Simulation summary

At the transition-state theory with Eckart tunneling on ωB97M-V//ωB97X-D3(BJ) level, the gas-phase conversion of SiClF2CH3 to SiClF3 via protonolysis by HF with release of CH4 (remark: this method missed its lab check on rates) shows a base-10 logarithm of the limiting high-pressure rate constant k∞ in cm³ molecule⁻¹ s⁻¹ at 100 °C of -34.4, a base-10 logarithm of the limiting high-pressure rate constant k∞ in cm³ molecule⁻¹ s⁻¹ at 200 °C of -30.0, a base-10 logarithm of the limiting high-pressure rate constant k∞ in cm³ molecule⁻¹ s⁻¹ at 300 °C of -27.2 and a base-10 logarithm of the limiting high-pressure rate constant k∞ in cm³ molecule⁻¹ s⁻¹ at 400 °C of -25.1.
According to r2SCAN, a W_Al substitutional defect at the Σ3 (112)[1-10] symmetric tilt GB in Al3Sc (L1_2) (one solute atom per 1.64 nm²) (remark: not checked against measurements; the solute relaxes over 1 Å off that site) has a solute binding energy at the most stable site relative to a substitutional site in bulk Al3Sc, negative if bound of -0.69 eV.
At the optB88-vdW on rev-vdW-DF2 geometries level, an ordered monolayer of the alkyne C12H5F17 (R-C≡CH → RCC* + ½ H2, R = 1H,1H,2H,2H-perfluorodecyl) on clean nickel (111) surface (2.4 molecules per nm², 1 per cell) (remark: not checked against measurements; noisy by about 0.05 eV) shows a surface work function prior to functionalisation of 5.39 eV.
According to r2SCAN-D4//ωB97X-D3(BJ), the protolytic cleavage of a ligand from SnCl4 by CH3C(O)OH yielding Sn(CH3C(O)O)Cl3 and HCl in the gas phase has a heat of reaction ΔH at 298 K of 15.9 kJ/mol.
At the r2SCAN+rVV10 level, Ti at the Cu(111)/h-BN interface (coherent, 2 BN layers) (one solute atom per 0.66 nm², matched at 1:1 surface cells, rotated by 0°, BN strained by 0.7% and 0.7%) (remark: the same calculation in r2SCAN missed its lab check; an idealized interface, with no sites tried inside the BN; includes a transfer of charge that parted faces wouldn't have) shows an effect of solute on work of separation, per solute atom, Rice-Wang (positive = cohesion-enhancing, negative = embrittling), BN-side fracture surface carrying the solute of 3.83 eV and a shift in the work of separation per unit interface area due to segregation, for cleavage leaving the solute on BN of 0.93 J/m².
At the PBE0-D3(BJ)//ωB97X-D3(BJ) level, gaseous Co(CO)(NO)(py) (name: carbonyl(nitrosyl)(pyridine)cobalt) (remark: not checked against measurements) shows a vertical ionization potential of 6.51 eV, a first adiabatic ionization energy of 6.32 eV, an EA (vertical) of 0.74 eV, an adiabatic electron affinity (AEA) of 1.07 eV and an anion VDE of 1.25 eV.
At the optB88-vdW on rev-vdW-DF2 geometries level, an ordered monolayer of the carboxylic acid C9H18O2 (R-COOH → RCOO* + ½ H2, R = octyl) on clean NiAl(110) (remark: this kind of calculation missed its lab check) shows a surface coverage giving the lowest energy per molecule, out of 3.46 and 4.33 of 4.33 molecules/nm².
According to PBEsol, an isolated Ni adatom on Ag(111) under 1.5% biaxial tensile strain (remark: the same calculation in r2SCAN+rVV10 missed its lab check on metal adatoms) has a ΔE_ads from the free atom (negative = exothermic) of -3.057 eV.
According to PBEsol on rescaled r2SCAN geometries, the S_i defect in Mo3Si (Pm-3n) (under 1 bar each of H2S and H2, if no compound forms) (remark: not checked against measurements) has a log₁₀ solubility of S (S/host atomic ratio) at 100 °C of -76.9, a log₁₀ solubility of S (S/host atomic ratio) at 400 °C of -43.5 and a log₁₀ solubility of S (S/host atomic ratio) at 800 °C of -27.9.
According to HSE06, Li on Ga's site next to S on O's site in beta-Ga2O3 (C2/m) (charge -1, spin 1/2, on the Ga site with 4 O at a mean 1.84 Å and the O site with 3 Ga at a mean 1.91 Å, about Cs symmetry, nucleus: O with 2 Ga at 1.79 to 1.84 Å and 1 Li at 1.82 Å, 2.86 Å from the atom with the most spin, mean of 2 alike) (remark: this charge is never the stable one) has a p-projected spin magnetization within the atom's PAW sphere of 0.051 electrons.
At the r2SCAN+rVV10//rev-vdW-DF2 level, SiF3 adsorbed on Si-terminated IrSi(011) (b < a < c) precovered with 15.3 Si nm⁻² (1.57 nm² cell) (remark: the same calculation in rev-vdW-DF2 missed its lab check on clean surfaces; the surface itself rearranges; the layer is metastable) shows a formation energy w.r.t. HF(g) + SiH4(g) + H2(g) of -5.15 eV and an adsorption energy penalty vs. the clean surface (positive = weaker binding) of 0.41 eV.
At the HSE06 level, the Cl_O defect in cuprite (Cu2O) (net spin 0 μB at charge +1 and 1 μB at charge 0) (remark: it has rearranged away from the named sites; one charge is never the lowest (negative U); such values missed their lab check) shows an energy released on relaxing charge state +1 from the equilibrium geometry of charge state 0 to its own of 0.95 eV.
According to rev-vdW-DF2, CH3CH(CH3)OH(a) → CH3C(CH3)OH(a) + H(a) on the Ir(111) surface with a preadsorbed chlorine density of 7.8 atoms/nm² (1.03 nm² cell) (remark: this method missed its lab check on clean surfaces' barriers; the layer rearranges into a higher form than its reference, and a lower one may exist; the barrier may be too high, as the path starts above the reactants' lowest state; the search may have missed a lower arrangement of the layer; the barrier may be too low, as DFT didn't follow the whole path) has an activation energy (Ea) relative to the adsorbed reactant state of 0.69 eV.
According to r2SCAN on HSE06 geometries, the Cr_Zn defect in ZnO (charge +1, spin 3/2, about Cs symmetry, nucleus: O with 1 Cr at 1.89 Å and 3 Zn at 2.04 Å, 1.89 Å from the atom with the most spin) has a CQ(¹⁷O) of -1.51 MHz and an atomic spin population (Voronoi partitioning) of 0.037 electrons.
At the r2SCAN+rVV10 level, the band of the umbrella of CH3 bonded to Si (3 modes per cell) at the reacting site before the step O-SiMe3* + MgCp2 → O-Mg(C5H5)* + Si(C5H5)Me3 (earlier: SiMe3(NMe2) binds at O-H and loses NMe2 as HNMe2) on SiO2(101) (α-cristobalite, 4.9 single silanols/nm²) (1.6 nm² cell) (remark: such values missed their lab check in r2SCAN+rVV10) shows a minimum harmonic wavenumber among the band's modes of 1268 cm^-1 and a maximum harmonic wavenumber among the band's modes of 1279 cm^-1.
According to HSE06 ΔSCF, an N atom (bonded to 1 H at 1.03 Å and 3 Si at 1.84 to 1.89 Å; 3.4 Å from the defect's centre; 1.4 Å into the amorphous Si3N4 from the interface) at interstitial H (charge +1; 0.4 Å into the amorphous Si3N4 from the interface) in a stack of Si3N4 on Si(001) (remark: atoms' shifts narrowly missed their lab check; one small model of the interface; a bond of the stack has broken) has a nitrogen 1s binding energy minus its average over the interior of the amorphous Si3N4 lacking the defect of 1.98 eV.
According to r2SCAN+rVV10, adsorbed CO on clean RuO2(110) (coverage 0.85 per nm², intact) (remark: this method missed its lab check; the slab's magnetism is unchecked; the slab's magnetism is probably much exaggerated) has an E_slab+ads − E_slab − E_ads,free of -1.72 eV.
At the ωB97M-V//r2SCAN+rVV10 with a CCSD(T) cluster correction level, the reaction Ge2H6(g) + Cl* → GeH3* + GeH3Cl(g) (exchange with a surface group; the two bonds swap partners) at a surface Sn atom next to Ge on Cl-covered Ge(001)-2×1 (2.56 nm² cell) (remark: not checked against measurements; other bonds change too) shows an energy of reaction between isolated reactants and isolated products of -0.43 eV, an energy of the adsorbed products relative to the separated reactants, before desorption of -0.72 eV and a ΔE_des of the gaseous product of 0.29 eV.
At the PBEsol level, a single C adatom on Pd(100) (remark: not checked against measurements) shows a ΔE_ads from the free atom (negative = exothermic) of -8.758 eV.
At the r2SCAN molecular dynamics level, one impact of a neutral 25 eV He atom on bare W(100) (incident along the normal, on a line that passes 1.81 Å from W at the top and 1.89 Å from W at the top, slab at 0 K, depths below the host's highest atom, negative above it) (remark: the total energy wasn't well conserved; one trajectory, not a mean) shows an instantaneous slab kinetic energy (t = 0.4 fs) of 0.00 eV, an instantaneous slab kinetic energy (t = 2.3 fs) of 0.00 eV, an instantaneous slab kinetic energy (t = 4.1 fs) of 0.00 eV, an instantaneous slab kinetic energy (t = 6 fs) of 0.00 eV, an instantaneous slab kinetic energy (t = 8 fs) of 0.00 eV and an instantaneous slab kinetic energy (t = 10 fs) of 0.01 eV.
At the r2SCAN+rVV10 level, a 3-atom Sb cluster on TiN(111), with a full layer of NH in the places of the next N (lowest form found, unreacted with the surface) (remark: this method missed its lab check; a lower flat form between the capping groups may have been missed; an idealized termination) shows an E_bind per atom, free-atom reference (positive = stable) of 2.09 eV.
At the r2SCAN+rVV10 in VASP level, InMe3 adsorbed on bare Ru(10-10) (coverage 1.09 per nm², reacted: split into InCH3 (on Ru) and 2 × CH3 (on Ru), 2 In-C bonds opened) (remark: this method missed its lab check) shows a reactive adsorption energy relative to the gas-phase molecule (negative = exothermic) of -4.75 eV.
According to r2SCAN ΔSCF on HSE06 geometries, a Ge atom (bonded to 1 H at 1.62 Å and 3 Ge at 2.44 Å; bonded to the added H; 3.9 Å into the Ge from the interface) at interstitial H (charge -1; 5.0 Å into the Ge from the interface) in a stack of GeO2/Ge(001) (remark: atoms' shifts narrowly missed their lab check; one small model of the interface) has a Ge 2p CLS vs. the same atom with the defect absent of -0.52 eV.
At the HSE06 level, an N atom (bonded to 3 Si at 1.66 to 1.73 Å; 2.3 Å from the defect's centre; 3.9 Å into the amorphous Si3N4 from the interface at the N face (000-1) of Al0.25Ga0.75N) at an N vacancy (charge -1; 4.0 Å into the amorphous Si3N4 from the interface at the N face (000-1) of Al0.25Ga0.75N) in a stack of Al0.25Ga0.75N capped with Si3N4 on its polar surfaces (remark: one small model of the interface; a bond of the stack has broken) shows a ground-state N partial charge from intrinsic atomic orbitals of -1.14 e.